| Formula | Symmetry | System | Functional | Remark | Direction-averaged hole mass m_h (harmonic mean) [m_e] |
|---|---|---|---|---|---|
| monoclinic BiCs2LaSe4 | P2/m | - | HSE | - | 0.529 |
| rhombohedral ScSe3Si | R-3 | nanosheet, 2-layer-thick film | DFT-LDA | doubtful | 8.089 |